Calculated properties

At the r²SCAN level, Zr diffusion along the Σ3(111)[1-10] symmetric tilt GB in fcc Al (remark: this method missed its lab check) shows a migration energy of the substitutional zirconium–aluminum vacancy complex along [1-10] of 1.44 eV and a migration energy of the substitutional zirconium–aluminum vacancy complex along [11-2] of 1.44 eV.